[vdW-DF2] Zn5Au in P-62m, No. 189, (10-10) surface, film thickness 16.5 Å: density of states within about 0.2 eV of the Fermi level = 0.269 states/eV per atom
[HSE] La2Pd3PtAgGa3 in Cm: density of states within about 0.4 eV of the Fermi level = 0.463 states/eV per atom